Simulation summary

We ran r2SCAN+rVV10 on Mo(CO)6 adsorbed on a full inhibitor layer of trichloro(propyl)silane (bound by Si(nPr)Cl3 + H* → SiC3H7Cl2* + HCl; 2.7 per nm²), less one molecule per cell, on amorphous Al2O3 with 7.2 OH/nm² (slab cell with a surface area of 1.11 nm²) (remark: not checked against measurements; one patch of a glass that a learned potential made; the slab has a lower form) and found that its molecular adsorption energy (negative if bound) is -0.82 eV.
We ran harmonic transition-state theory on RPBE//rev-vdW-DF2 on the CHCHCHC* → CHCHCH* + C* step on silicon-terminated C54-TiSi2(111) (remark: the surface itself rearranges; the saddle has no imaginary mode on a rigid slab; the barrier may be too low, as DFT didn't follow the whole path) and found that its log10 of the forward rate constant in s⁻¹ (200 °C) is -0.9, its log10 of the forward rate constant in s⁻¹ (300 °C) is 1.6, its log10 of the forward rate constant in s⁻¹ (400 °C) is 3.4 and its log10 of the backward rate constant in s⁻¹ (300 °C, per site at unit coverages) is 0.4.
When SiF4* dissociation to SiF3* + F* at the (110) surface of molybdenum is calculated with harmonic transition-state theory on RPBE//rev-vdW-DF2 (remark: the saddle is mainly another motion than the bond's breaking; the reactant is unbound in this method, so this means little), the log10 of the forward rate constant in s⁻¹ (200 °C) is 6.8, the log10 of the forward rate constant in s⁻¹ (300 °C) is 7.7 and the log10 of the forward rate constant in s⁻¹ (400 °C) is 8.3.
When an isolated pair of neutral O and Pt atoms (lowest electronic state found, the interaction energy over the bare nuclei's repulsion) is calculated with scalar-relativistic r2SCAN (remark: not checked against measurements), the screening function (0.2 Å apart) is 0.217, the screening function (0.25 Å apart) is 0.167, the screening function (0.3 Å apart) is 0.130, the screening function (0.35 Å apart) is 0.101, the screening function (0.4 Å apart) is 0.0801 and the screening function (0.45 Å apart) is 0.0644.